Computed values

crystal, system, theory, remark, result
"O vacancy with extra SH, near the a-Al₂O₃/a-InGaZnO₄ interface", "a-Al₂O₃ side of interface 1, d = 0.6 Å", r2SCAN meta-GGA, one site in one model; one charge is only metastable; the glass itself may hold the carrier; the passivant doesn't stay bonded at the defect; includes a wider rearrangement of the stack; an unsure charge correction; the same calculation in HSE06 missed its lab check, "ε(+4/+3) − E_VBM, a-InGaZnO₄ 0.03 eV"
an O vacancy with added NH near the interface of amorphous SiO2 on amorphous InGaZnO4, 1.3 Å into the amorphous InGaZnO4 from interface 1, TASK, one site in one model; the glass itself may hold the carrier; the passivant doesn't stay bonded at the defect; includes a wider rearrangement of the stack; the same calculation in HSE06 missed its lab check, "ε(+3/0) − E_VBM, a-InGaZnO₄ 0.18 eV"
H interstitial near the amorphous HfO₂/amorphous InGaZnO₄ interface, "1.7 Å inside a-HfO₂ from interface 1, O coordination number 1 (q = +1) and 1 (q = -1)", r2SCAN meta-GGA, "one site in one model; one charge is only metastable; the H stays a proton, with its electrons on the stack's own atoms; the same calculation in HSE06 missed its lab check", "ε(+1/-1) − E_VBM, a-InGaZnO₄ 2.49 eV"